DFT results

We ran r2SCAN+rVV10 on hexagonal TaB2 (10-11) deposited on cubic CdF2 (110) and found that its shortest distance across is 2.04 Å and its interface dipole is 0.181 eV. We ran r2SCAN+rVV10 on face-centered cubic Ag (100) deposited on tetragonal MnO2 (100) (remark: this method failed a lab check: work of separation) and found that its work of separation is 1.76 J/m². We ran r2SCAN+rVV10 with HSE06 band edges on a cubic CaF2 (111)/monoclinic PrNbO4 (22-1) heterostructure (remark: 4f levels left out) and found that its valence offset (film less substrate) is -2.47 eV and its conduction offset (film less substrate) is 1.78 eV. When the InGaAs (68.75% In)/GaAsSb (62.5% Sb) interface, (001) orientation, at the in-plane lattice constant of In0.75Al0.25As is calculated with HSE06 + spin-orbit coupling, the electron barrier from the first layer into the second is 0.551 eV, the hole barrier from the first layer into the second is -0.425 eV, the calculated first layer's gap is 0.405 eV and the calculated second layer's gap is 0.532 eV. We ran r2SCAN+rVV10 on rock-salt MgO (100) deposited on hexagonal SrIn2P2 (0001) and found that its work of separation is 0.566 J/m², its shortest distance across is 2.26 Å and its interface dipole is -1.51 eV. When tetragonal SnO2 (101) deposited on TiO2 (100) (P4_2/mnm) is calculated with r2SCAN+rVV10, the work of separation is 2.75 J/m², the shortest distance across is 1.99 Å and the interface dipole is 0.00533 eV. When α-Al (100) deposited on cubic YZn (100) is calculated with r2SCAN+rVV10, the work of separation is 2.38 J/m², the shortest distance across is 2.87 Å and the contact potential is 1.10 eV. We ran HSE on Na3CuTa2Sb2O12 in P4_2/n and found that its calculated band gap is 1.5 eV. We ran r2SCAN+rVV10 on cubic Si (100) deposited on rhombohedral CaPtF6 (11-20) and found that its work of separation is 4.03 J/m², its shortest distance across is 1.60 Å and its interface dipole is -0.907 eV. When orthorhombic BaBr2 (001) deposited on hexagonal BaNiO3 (10-10), coincidence cell 2 is calculated with r2SCAN+rVV10, the work of separation is 0.493 J/m², the shortest distance across is 2.62 Å and the interface dipole is 2.12 eV. We ran r2SCAN+rVV10 on Im-3m Ta(110) on Fm-3m CaO(100), fit 2 and found that its shortest distance across is 2.13 Å and its interface dipole is 4.05 eV. When a cubic LiBr (100)/cubic K2Se (111) heterostructure is calculated with r2SCAN+rVV10 with HSE06 band edges, the valence offset (film less substrate) is -3.20 eV and the conduction offset (film less substrate) is -0.0301 eV. We ran r2SCAN+rVV10 with HSE06 band edges on a hexagonal GaN (10-10)/monoclinic AlNbO4 (001) heterostructure and found that its valence offset (film less substrate) is 2.30 eV and its conduction offset (film less substrate) is 0.386 eV. When the (20-21) surface of TaWCo6 in P-6m2 (spin polarisation off) is calculated with GGA-PBEsol, the surface energy is 3.4 J/m². When a tetragonal MgF2 (100)/orthorhombic NaAlF4 (010) heterostructure, coincidence cell 2 is calculated with r2SCAN+rVV10 with HSE06 band edges, the valence offset (film less substrate) is -1.30 eV and the conduction offset (film less substrate) is -0.961 eV. We ran r2SCAN+rVV10 with HSE06 band edges on a trigonal MgO2H2 (0001)/trigonal SrMg2Bi2 (0001) heterostructure, coincidence cell 2 and found that its valence offset (film less substrate) is -4.68 eV and its conduction offset (film less substrate) is 1.30 eV. We ran HSE06 + spin-orbit coupling on the InGaN (37.5% In)/InGaN (18.75% In) interface, (10−10) orientation, at the in-plane lattice constant of In0.375Ga0.625N (remark: this method failed a lab check: barrier for holes) and found that its hole barrier from the first layer into the second is 0.00785 eV. We ran r2SCAN+rVV10 with HSE06 band edges on an orthorhombic MgSiN2 (120)/orthorhombic AlGaN2 (010) [wurtzite (10-10)] heterostructure, coincidence cell 4 and found that its valence offset (film less substrate) is -0.390 eV and its conduction offset (film less substrate) is 0.809 eV. When the AlGaAs (31.25% Al)/ZnSe interface, (110) orientation, at the in-plane lattice constant of GaAs is calculated with HSE06 + spin-orbit coupling, the hole barrier from the first layer into the second is 0.824 eV, the calculated first layer's gap is 1.72 eV and the calculated second layer's gap is 2.32 eV. When cubic BaNbO3 (100) deposited on fcc Co (100) is calculated with r2SCAN+rVV10, the work of separation is 2.49 J/m², the shortest distance across is 2.53 Å and the contact potential is -2.33 eV. We ran r2SCAN+rVV10 on Fm-3m Ni(100) on I4/mmm ZrAl3(001) and found that its work of separation is 4.75 J/m², its shortest distance across is 2.32 Å and its contact potential is 0.740 eV. When the InGaAs (12.5% In)/In0.5625Al0.3125Ga0.125P interface, (001) orientation, at the in-plane lattice constant of In0.125Ga0.875As is calculated with HSE06 + spin-orbit coupling, the electron barrier from the first layer into the second is 0.494 eV, the hole barrier from the first layer into the second is 0.635 eV, the calculated first layer's gap is 1.05 eV and the calculated second layer's gap is 2.18 eV. When a cubic LiCl (100)/orthorhombic GeSe (100) heterostructure is calculated with r2SCAN+rVV10 with HSE06 band edges, the valence offset (film less substrate) is -2.92 eV and the conduction offset (film less substrate) is 3.64 eV. We ran r2SCAN+rVV10 with HSE06 band edges on a zircon-type YVO4 (100)/hexagonal GaS (0001) heterostructure and found that its valence offset (film less substrate) is -2.51 eV and its conduction offset (film less substrate) is -0.337 eV.